{"compound": "Pt4Ni3Ga", "space_group": "I4/mmm", "system": "(100) surface, 5.8 Å film", "method": "PBEsol+DMFT", "theoretical band gap [eV]": 0.0}
{"compound": "tetragonal Zr3HfO8", "space_group": "I-42m", "method": "r2SCAN", "theoretical band gap [eV]": 4.7}
{"compound": "tetragonal AuKTe2(100) slab", "space_group": "P4/mbm", "system": "film thickness 16.1 Å", "method": "HSE06", "theoretical band gap [eV]": 1.4}
{"compound": "monoclinic Rh2Cr2VTa7", "space_group": "Cm", "method": "r2SCAN", "theoretical band gap [eV]": 0.0}
{"compound": "rhombohedral SnAlS2(11-20) slab", "space_group": "R-3m", "system": "film thickness 3.5 Å", "method": "HISS", "theoretical band gap [eV]": 0.0}
{"compound": "rhombohedral Hf8C4N", "space_group": "R-3m", "method": "HSE06", "theoretical band gap [eV]": 0.0}
{"compound": "rhombohedral MgCs4As2", "space_group": "R-3m", "method": "HSE06", "theoretical band gap [eV]": 1.0}
{"compound": "AgInSe2", "space_group": "Pna21", "system": "(010) surface, 17.1 Å film", "expt.": "bulk AgInSe2 (I-42d): band gap = 1.18 eV", "method": "HSEsol", "theoretical band gap [eV]": 1.5}
{"compound": "monoclinic AlCuSeTe(010) slab", "space_group": "Cc", "system": "film thickness 12.2 Å", "method": "HISS", "theoretical band gap [eV]": 2.5}
{"compound": "monoclinic MgAs3P", "space_group": "Pc", "method": "evGW0@r²SCAN", "theoretical band gap [eV]": 0.8}
{"compound": "triclinic SbAs3N4O4", "space_group": "P1", "method": "HSE06", "theoretical band gap [eV]": 3.5}
{"compound": "HfScAs", "space_group": "Pmm2", "method": "HSE06", "theoretical band gap [eV]": 0.0}
{"compound": "monoclinic Al4GaInAs6", "space_group": "Cm", "method": "M06", "theoretical band gap [eV]": 2.3}
{"compound": "Rh3In4", "space_group": "R-3m", "system": "(0001) surface, 21.7 Å film", "method": "r²SCAN+SOC", "theoretical band gap [eV]": 0.0}
{"compound": "monoclinic AgYSe2", "space_group": "P2/m", "method": "LDA", "theoretical band gap [eV]": 1.4}
{"compound": "Sr3ZnTa2O9", "space_group": "P-3m1", "method": "r2SCAN", "theoretical band gap [eV]": 3.8}
{"compound": "Au6CuSn12", "space_group": "R-3", "method": "HSE06", "theoretical band gap [eV]": 0.0}
{"compound": "orthorhombic InMgLiO3", "space_group": "Imm2", "method": "HSEsol", "theoretical band gap [eV]": 4.1}
{"compound": "monoclinic Ti2Zr2C3(001) slab", "space_group": "C2/m", "system": "film thickness 5.3 Å", "method": "WC", "theoretical band gap [eV]": 0.0}
{"compound": "tetragonal CdTe", "space_group": "P4_2/mnm", "expt.": "CdTe (F-43m): band gap = 1.5 eV (bulk)", "method": "r2SCAN", "theoretical band gap [eV]": 1.3}
{"compound": "Mg5PdAg4", "system": "(101) film, about 13 Å thick ({510} on the underlying cubic axes), with Au for the outermost Ag", "method": "r2SCAN", "theoretical band gap [eV]": 0.0}
{"compound": "tetragonal CuTa(100) slab", "space_group": "P4/nmm", "system": "film thickness 11.1 Å", "method": "vdW-DF3-opt1", "theoretical band gap [eV]": 0.0}
{"compound": "SrNiIn4", "space_group": "Cmcm", "system": "(110) surface, 12.9 Å film", "method": "HSE06", "theoretical band gap [eV]": 0.0}
{"compound": "orthorhombic BiFeO4", "space_group": "Cmmm", "method": "HSE06", "remark": "doubtful", "theoretical band gap [eV]": 1.1}
{"compound": "rhombohedral Ag3TeSe3F", "space_group": "R3m", "method": "PBEsol", "theoretical band gap [eV]": 0.3}
{"compound": "monoclinic Zn3Cd2S5(010) slab", "space_group": "Cm", "system": "film thickness 5.8 Å", "method": "HSE06", "theoretical band gap [eV]": 3.1}
{"compound": "monoclinic CuCsAs(010) slab", "space_group": "C2/m", "system": "film thickness 6.2 Å", "method": "HSE06", "theoretical band gap [eV]": 0.4}
{"compound": "hexagonal BiAgCa(10-10) slab", "space_group": "P6_3mc", "system": "film thickness 12.5 Å", "method": "PBEsol", "remark": "doubtful: so small a gap may close between the k-points", "theoretical band gap [eV]": 0.0}
{"compound": "Hf2CN", "space_group": "P4/nmm", "system": "(110) surface, 11.4 Å film", "method": "r²SCAN+SOC", "theoretical band gap [eV]": 0.0}
{"compound": "tetragonal Pt3Rh", "space_group": "I4/mmm", "method": "HSE06", "theoretical band gap [eV]": 0.0}
{"compound": "trigonal NbZrCAs(11-20) slab", "space_group": "P-3m1", "system": "film thickness 8.4 Å", "method": "optB88-vdW", "theoretical band gap [eV]": 0.0}
{"compound": "tetragonal MnCaSb2(101) slab", "space_group": "P4/nmm", "system": "film thickness 7.9 Å", "method": "PBEsol+SOC", "remark": "not the ground state", "theoretical band gap [eV]": 0.0}